- BaZnGeSe$_4$ in Ama2, orthorhombic: DFT (r2SCAN) density 4.78 g/cm³, energy above competing phases -3 meV/atom, cohesive energy 3.62 eV/atom [measured: density = 4.897 g/cm³ (orthorhombic, from X-ray cell)]
- Ba2PdCu in P63/mmc: vdW-DF3-opt2 density 5.21 g/cm³, energy above competing phases 16 meV/atom, states at Fermi level 1.05 per eV per atom
- LiMgBN$_2$ in I$\bar{4}$m2, tetragonal: DFT (r2SCAN) density 1.85 g/cm³, energy above competing phases -22 meV/atom, cohesive energy 4.89 eV/atom [measured: LiMgBN2 (tetragonal): density = 1.81 g/cm³ (X-ray density)]
- TiSCl in Pmmn, orthorhombic: r2SCAN+D4 density 3.17 g/cm³, energy above competing phases 31 meV/atom, states at Fermi level 0.34 per eV per atom
- Hf$_2$Sb$_3$Te in Cm, monoclinic: r2SCAN+rVV10 density 9.57 g/cm³, energy above competing phases 26 meV/atom, cohesive energy 4.65 eV/atom, states at Fermi level 0.39 per eV per atom
- 4H-ZnS: DFT (r2SCAN) density 4.13 g/cm³, energy above competing phases -598 meV/atom, cohesive energy 3.19 eV/atom [measured: ZnS (phase not stated): density = 4.09 g/cm³ (Irtran 2); ZnS (zinc blende, F-43m): cohesive energy = 609 kJ/mol]
- TiOsBe$_2$ in Fm$\bar{3}$m, cubic: DFT (r2SCAN) density 9.34 g/cm³, cohesive energy 5.40 eV/atom, states at Fermi level 0.631 per eV per atom
- Ti$_3$PdC$_2$ in P6$_3$/mmc, hexagonal: DFT (r2SCAN) density 6.24 g/cm³, energy above competing phases 25 meV/atom, cohesive energy 6.42 eV/atom, states at Fermi level 0.62 per eV per atom
- FeCo$_7$ in Fm$\bar{3}$m, cubic: DFT (r2SCAN) density 8.90 g/cm³, cohesive energy 4.71 eV/atom, states at Fermi level 0.59 per eV per atom
- Mg2SeS in P-4m2: DFT (r2SCAN) density 2.71 g/cm³, energy above competing phases 26 meV/atom, cohesive energy 3.77 eV/atom
- Cd$_2$Si$_2$As$_3$P in C2, monoclinic: DFT (r2SCAN) density 4.80 g/cm³, energy above competing phases 3 meV/atom, cohesive energy 3.16 eV/atom
- Fe$_2$Ni$_8$Ge in C2/m, monoclinic: DFT (r2SCAN) density 8.98 g/cm³, energy above competing phases 60 meV/atom, cohesive energy 4.69 eV/atom, states at Fermi level 0.70 per eV per atom
- Fe$_3$Ni$_2$ in R$\bar{3}$m, rhombohedral: DFT (r2SCAN) density 8.27 g/cm³, energy above competing phases 79 meV/atom, cohesive energy 4.67 eV/atom, states at Fermi level 0.93 per eV per atom
- Ge$_3$TeSe$_2$ in P3m1, trigonal: r2SCAN+rVV10 density 5.75 g/cm³, energy above competing phases 55 meV/atom, cohesive energy 3.48 eV/atom
- Zr$_3$SnO$_8$ in P$\bar{4}$3m, cubic: DFT-PBEsol density 6.48 g/cm³, energy above competing phases 39 meV/atom
- CuBe2GaSe4 in I-42m: r2SCAN+rVV10 density 5.05 g/cm³, energy above competing phases 25 meV/atom, cohesive energy 3.94 eV/atom
- Fe5GeB2 in I4/mcm: r2SCAN+rVV10 density 7.62 g/cm³, energy above competing phases 34 meV/atom, cohesive energy 5.33 eV/atom, states at Fermi level 0.47 per eV per atom
- Co$_7$Pd$_6$ in R$\bar{3}$m, rhombohedral: DFT (r2SCAN) density 10.40 g/cm³, energy above competing phases -2 meV/atom, cohesive energy 4.46 eV/atom, states at Fermi level 0.69 per eV per atom
- In$_3$Se$_2$S$_2$ in C2/m, monoclinic: DFT (r2SCAN) density 5.60 g/cm³, energy above competing phases 54 meV/atom, cohesive energy 3.27 eV/atom, states at Fermi level 0.17 per eV per atom
- SrGeO$_3$ in R$\bar{3}$, rhombohedral: DFT (r2SCAN) density 5.42 g/cm³, energy above competing phases 167 meV/atom, cohesive energy 5.19 eV/atom [measured: SrGeO3 (triclinic, P-1): density = 4.47 g/cm³ (direct density measurement)]
- Mn$_2$VO$_5$ in C2/m, monoclinic: r2SCAN+U density 3.68 g/cm³, energy above competing phases 25 meV/atom
- Ni$_2$Mn$_3$O$_8$ in P6$_3$mc, hexagonal: r2SCAN+U+rVV10 density 5.23 g/cm³, energy above competing phases 64 meV/atom
- InS in P6$_3$/mmc, hexagonal: rev-vdW-DF2 density 4.56 g/cm³, energy above competing phases 16 meV/atom [measured: InS (orthorhombic, Pnnm): density = 5.2 g/cm³ (298 K)]
- Sb$_3$TeS$_2$ in P$\bar{3}$m1, trigonal: r2SCAN+rVV10 density 5.56 g/cm³, energy above competing phases 48 meV/atom, cohesive energy 3.01 eV/atom, states at Fermi level 0.03 per eV per atom
- CuBTeSe in Cc: DFT (r2SCAN) density 6.07 g/cm³, energy above competing phases 147 meV/atom, cohesive energy 3.74 eV/atom
- Hf3AlN in Cmcm, no spin: DFT (r2SCAN) density 11.52 g/cm³, cohesive energy 6.55 eV/atom, states at Fermi level 0.461 per eV per atom [measured: Hf3AlN (phase not stated): density = 11.2 g/cm³ (ceramic)]
- Co$_5$Al$_4$Ge in P4/mmm, tetragonal: DFT (r2SCAN) density 6.86 g/cm³, energy above competing phases 37 meV/atom, cohesive energy 4.60 eV/atom, states at Fermi level 0.26 per eV per atom
- Ni$_4$SnAs$_3$ in Imm2, orthorhombic: r2SCAN+rVV10 density 8.25 g/cm³, energy above competing phases 11 meV/atom, cohesive energy 4.33 eV/atom, states at Fermi level 0.40 per eV per atom
- CaAgGa$_6$ in P4/mmm, tetragonal: DFT (r2SCAN) density 5.98 g/cm³, energy above competing phases 20 meV/atom, cohesive energy 2.99 eV/atom, states at Fermi level 0.26 per eV per atom
- AgZn$_2$InSe$_4$ in Pmn2$_1$, orthorhombic: r2SCAN+rVV10 density 5.58 g/cm³, energy above competing phases 13 meV/atom, cohesive energy 3.15 eV/atom
- LiRa$_3$Ti$_5$Ta$_3$O$_{21}$ in Cmc2$_1$, orthorhombic: DFT (r2SCAN) density 7.06 g/cm³, energy above competing phases -3 meV/atom, cohesive energy 6.70 eV/atom
- SrYScTe$_4$ in P2/m, monoclinic: DFT (r2SCAN) density 4.97 g/cm³, energy above competing phases 28 meV/atom, cohesive energy 4.39 eV/atom